{"compound": "RbTiSe2 (rubidium titanium selenide)", "space_group": "C2/c, no. 15", "system": "(001) facet, 5.5 Å thick film", "method": "r2SCAN", "maximum spin magnetic moment on a single atom [μ_B]": 0.809}
{"compound": "Y2V2O7 (yttrium vanadium oxide)", "space_group": "C2/m, no. 12", "method": "TASK", "maximum spin magnetic moment on a single atom [μ_B]": 1.107}
{"compound": "CsFe2S3 (cesium iron sulfide)", "space_group": "C2/m, no. 12", "method": "TASK", "maximum spin magnetic moment on a single atom [μ_B]": 3.027}
{"compound": "(100) AsGdOZn surface", "space_group": "P4/nmm, no. 129", "system": "3.9 Å thick film", "method": "HSE06", "maximum spin magnetic moment on a single atom [μ_B]": 6.854}
{"compound": "In6TiGa11Sb18 (indium titanium gallium antimonide)", "space_group": "P1, no. 1", "method": "PBEsol", "remark": "doubtful: the moment doesn't fit the electron count, so bands are partly filled on this k-mesh", "maximum spin magnetic moment on a single atom [μ_B]": 0.642}
{"compound": "Mg4ZnNi3O8 (magnesium zinc nickel oxide)", "space_group": "P-6m2, no. 187", "method": "AM05+U", "maximum spin magnetic moment on a single atom [μ_B]": 1.762}
{"compound": "(311) CmO2 surface", "space_group": "Fm-3m, no. 225", "system": "9.7 Å thick film", "method": "LDA+U", "maximum spin magnetic moment on a single atom [μ_B]": 6.078}
{"compound": "HoOF", "space_group": "R-3m", "system": "(10-11) surface, 9.7 Å film", "method": "HSE06", "maximum spin magnetic moment on a single atom [μ_B]": 3.939}
{"compound": "Ca3CoMnO6 (calcium cobalt manganese oxide)", "space_group": "R-3c, no. 167", "method": "PBEsol+U", "maximum spin magnetic moment on a single atom [μ_B]": 2.555}
{"compound": "(010) Gd2O7Si2 surface", "space_group": "P2_1/c, no. 14", "system": "11.0 Å thick film", "method": "r2SCAN", "maximum spin magnetic moment on a single atom [μ_B]": 6.919}
{"compound": "MnSb4Se7", "space_group": "C2/m, no. 12", "method": "TM", "remark": "not the ground state", "maximum spin magnetic moment on a single atom [μ_B]": 4.321}
{"compound": "Mn2As2O7", "space_group": "C2/m", "system": "(110) surface, 5.2 Å film", "method": "PBEsol+SOC", "remark": "not the ground state", "maximum spin magnetic moment on a single atom [μ_B]": 4.454, "magnitude of the largest atomic orbital magnetic moment [μ_B]": 0.000}
{"compound": "MnS2 (manganese sulfide)", "space_group": "R-3m, no. 166", "system": "two-dimensional crystal, 2-layer slab", "method": "r2SCAN+rVV10", "maximum spin magnetic moment on a single atom [μ_B]": 3.104, "μ_orb of the most magnetic element [μ_B]": 0.003}
{"compound": "Cs2Ni3S4 (cesium nickel sulfide)", "space_group": "Fmmm, no. 69", "system": "(110) facet, 10.1 Å thick film", "method": "r2SCAN", "maximum spin magnetic moment on a single atom [μ_B]": 0.730}
{"compound": "ScCrS3", "space_group": "R-3", "method": "optB88-vdW", "maximum spin magnetic moment on a single atom [μ_B]": 2.961}
{"compound": "Cl4Cs2O2Pu", "space_group": "C2/m, no. 12", "method": "HSE06", "maximum spin magnetic moment on a single atom [μ_B]": 1.667}
{"compound": "MnPtF6", "space_group": "R-3", "system": "(10-10) surface, 4.5 Å film", "method": "HSE06", "remark": "not the ground state", "maximum spin magnetic moment on a single atom [μ_B]": 3.755}
{"compound": "FrCuCl3 (francium copper chloride)", "space_group": "C2/c, no. 15", "method": "PBEsol", "maximum spin magnetic moment on a single atom [μ_B]": 0.509}
{"compound": "Cu3Mo2O12W2Y", "space_group": "C2/m, no. 12", "method": "PBEsol", "remark": "doubtful: differences from other cells or methods may come from unequal k-meshes, smearings or other settings", "maximum spin magnetic moment on a single atom [μ_B]": 0.264}
{"compound": "CoCNO2H5Cl2", "space_group": "C2/c, no. 15", "method": "HLE16", "maximum spin magnetic moment on a single atom [μ_B]": 2.542}
{"compound": "Cr2TeO6", "system": "(001) film, about 9 Å thick", "method": "PBEsol", "maximum spin magnetic moment on a single atom [μ_B]": 2.468}
{"compound": "Co2Ge3O8", "space_group": "C2/m, no. 12", "method": "r2SCAN+rVV10", "maximum spin magnetic moment on a single atom [μ_B]": 2.599}
{"compound": "Na2H4NiSe2O10", "space_group": "P-1", "method": "LDA+U", "maximum spin magnetic moment on a single atom [μ_B]": 1.730}
{"compound": "CrBr2", "space_group": "P42/mnm", "system": "(001) surface, 3.7 Å film", "method": "r2SCAN+SOC", "maximum spin magnetic moment on a single atom [μ_B]": 3.826, "magnitude of the largest atomic orbital magnetic moment [μ_B]": 0.003}